First-principles data

compound, case, method, remark, result
amorphous oxide with a metal composition of In:Ga:Zn = 1:3:2, "O atom (bonded to 1 In and 2 Ga; 2.48 Å from the defect) at an O vacancy (charge +2; the missing O was bonded to 1 In, 1 Ga and 1 Zn; nearest metals In at 2.4 Å, Zn at 2.4 Å, Ga at 3.2 Å, Ga at 3.3 Å and In at 3.4 Å)", DFT (r2SCAN), such values missed their lab check; a learned potential made the glass; includes a lasting rearrangement of the glass, ¹⁷O quadrupole coupling constant (C_Q) 6.71 MHz; electric-field-gradient (EFG) asymmetry η 0.56
amorphous indium zinc oxide with an atomic In:Zn ratio of 5:1, "O atom (bonded to 3 In at 2.07 to 2.11 Å), quenched structure 1, no defects", DFT (r2SCAN), such values missed their lab check; a learned potential made the glass, ¹⁷O quadrupole coupling constant (C_Q) 7.89 MHz; electric-field-gradient (EFG) asymmetry η 0.30
amorphous In-Ga-Zn oxide (In:Ga:Zn = 4:2:3), "O atom (bonded to 1 In, 1 Ga and 1 Zn at 1.81 to 2.01 Å), defect-free, quenched sample 1", LAK on r2SCAN geometries, such values missed their lab check; a learned potential made the glass, ¹⁷O quadrupole coupling constant (C_Q) 5.33 MHz
Ga2O3 with an amorphous structure, "O atom (bonded to 3 Ga at 1.79 to 1.90 Å), quenched structure 1, no defects", r2SCAN with semicore states, such values missed their lab check; a learned potential made the glass, ¹⁷O quadrupole coupling constant (C_Q) 5.31 MHz
amorphous oxide with a metal composition of In:Ga:Zn = 2:1:1, "O atom (bonded to 2 In and 2 Zn; 3.43 Å from the defect) at an O vacancy (charge 0; the missing O was bonded to 2 Ga and 1 Zn; nearest metals Zn at 1.5 Å, Ga at 1.6 Å, Ga at 2.3 Å, Ga at 2.5 Å and Ga at 3.4 Å)", LAK on r2SCAN geometries, such values missed their lab check; a learned potential made the glass, ¹⁷O quadrupole coupling constant (C_Q) 1.13 MHz
amorphous oxide with a metal composition of In:Ga:Zn = 1:1:4, "O atom (bonded to 1 In and 3 Zn; 3.36 Å from the defect) at an O vacancy (charge 0; the missing O was bonded to 1 In and 3 Zn; nearest metals Zn at 1.5 Å, Zn at 1.7 Å, Zn at 1.8 Å, In at 2.3 Å and Zn at 3.3 Å)", LAK on r2SCAN geometries, such values missed their lab check; a learned potential made the glass, ¹⁷O quadrupole coupling constant (C_Q) 1.80 MHz
amorphous InGaZnO4 with a low mass density of 5.53 g cm⁻³, "O atom (bonded to 1 In, 1 Ga and 1 Zn; 2.84 Å from the defect) at interstitial H (charge -1; as H on metal; nearest metals In at 1.8 Å, In at 2.0 Å, In at 3.3 Å, Zn at 3.4 Å and Ga at 3.4 Å)", HSE06 on r2SCAN geometries, such values missed their lab check; a learned potential made the glass; usually not the lowest form at this charge, ¹⁷O quadrupole coupling constant (C_Q) 4.85 MHz
amorphous gallium zinc oxide with an atomic Ga:Zn ratio of 1:5, "O atom (bonded to 4 Zn; to 3 Zn without the defect; 3.90 Å from the defect) at an O vacancy (charge +2; the missing O was bonded to 1 Ga and 3 Zn; nearest metals Zn at 2.3 Å, Zn at 2.4 Å, Ga at 2.7 Å, Zn at 2.7 Å and Zn at 3.2 Å)", DFT (r2SCAN), such values missed their lab check; a learned potential made the glass, ¹⁷O quadrupole coupling constant (C_Q) -2.65 MHz; electric-field-gradient (EFG) asymmetry η 0.65
amorphous indium zinc oxide with an atomic In:Zn ratio of 1:3, "O atom (bonded to 2 In and 2 Zn; 2.89 Å from the defect) at an O vacancy (charge 0; the missing O was bonded to 1 In and 3 Zn; nearest metals Zn at 1.7 Å, Zn at 1.8 Å, In at 2.0 Å, Zn at 2.4 Å and In at 3.3 Å)", HSE06 on r2SCAN geometries, such values missed their lab check; a learned potential made the glass, ¹⁷O quadrupole coupling constant (C_Q) -1.88 MHz
amorphous oxide with a metal composition of In:Ga:Zn = 4:1:1, "O atom (bonded to 3 In; to 3 In and 1 Zn without the defect; 2.36 Å from the defect) at an O vacancy (charge +2; the missing O was bonded to 3 In and 1 Ga; nearest metals In at 2.2 Å, Ga at 2.2 Å, In at 2.4 Å, In at 2.7 Å and Zn at 3.0 Å)", LAK on r2SCAN geometries, such values missed their lab check; a learned potential made the glass; includes a lasting rearrangement of the glass, ¹⁷O quadrupole coupling constant (C_Q) 5.30 MHz
amorphous In-Zn oxide (In:Zn = 1:1), "O atom (bonded to 3 In and 1 Zn at 1.95 to 2.31 Å), defect-free, quenched sample 3", DFT (r2SCAN), such values missed their lab check; a learned potential made the glass, ¹⁷O quadrupole coupling constant (C_Q) 1.95 MHz; electric-field-gradient (EFG) asymmetry η 0.57
amorphous In2O3, "O atom (bonded to 4 In; 3.26 Å from the defect) at an O vacancy holding one H (charge +1; as H on metal; the missing O was bonded to 4 In; nearest metals In at 1.9 Å, In at 2.2 Å, In at 2.3 Å, In at 2.5 Å and In at 3.7 Å)", LAK on r2SCAN geometries, "such values missed their lab check; a learned potential made the glass; the sign means little, as η is near 1", ¹⁷O quadrupole coupling constant (C_Q) -2.77 MHz